{"formula": "HfScNi4Si4", "sg": "Cmmm", "xc": "PBEsol", "calculated VBM–CBM gap [eV]": 0.0}